Computed values

Task: estimate the r2SCAN meta-GGA result for VNbO2F3 (P-1).
Answer: max. atomic spin moment ms 1.850 Bohr magnetons

Task: estimate the DFT (PBEsol) result for Mg4VN4 (P-43m) (spins alternating (110) planes).
Answer: max. atomic spin moment ms 0.826 Bohr magnetons and ΔE with respect to the FM-initialized state 52.77 meV per V atom

Q: What does DFT (PBE) give for NbZrTi2O8 (Imm2)?
A: The max. atomic spin moment ms is 0.273 Bohr magnetons.

Q: What does PBE+U give for Gd2PtAl6Si4 (R-3m)?
A: The max. atomic spin moment ms is 6.920 Bohr magnetons.

Task: estimate the DFT (PBE) result for Na2VAlO4 (C2/m) (spins alternating (001) planes).
Answer: max. atomic spin moment ms 1.480 Bohr magnetons and ΔE with respect to the FM-initialized state -4.75 meV per V atom

Task: estimate the DFT-LDA result for EuRu4P12 (Im-3).
Answer: max. atomic spin moment ms 6.564 Bohr magnetons

Q: What does r2SCAN meta-GGA give for TlCr2CoO6 (C2/m)?
A: The max. atomic spin moment ms is 2.800 Bohr magnetons.

Q: What does r2SCAN meta-GGA give for K2Fe3O4 (C2/c)?
A: The max. atomic spin moment ms is 3.540 Bohr magnetons.